Calculated properties

compound	space group	method	remark	enthalpy of formation [eV/atom]
BeZn5Te6	P3m1	PET-MAD-S 1.6 (machine-learned potential)	-	-0.6
Li2TiCrS4	P2/m	optB86b-vdW	doubtful: it includes the strain energy of another functional's geometry	-1.3